First-principles data

Q: What does r2SCAN+rVV10 give for UK3S4 in P2/c, No. 13?
A: The band centre from the valence band top (filled shells, S 3p) is -1.62 eV.